Calculated properties

Calculations on the RuCr8(110) surface (I4/mmm) (film 6.0 angstroms in thickness) with PBEsol (remark: doubtful) yield a surface energy of 3.7 J/m^2. With r2SCAN, we obtain for InCaGe (P6_3/mmc) a ΔHf of -0.5 eV per atom.